Simulation summary

Formula; Case; Method; Strain energy Es [meV/atom]; τ [GPa]
cubic perovskite BZO; +2.25% shear strain between [001] and [110]; LAK; 2.213; 2.068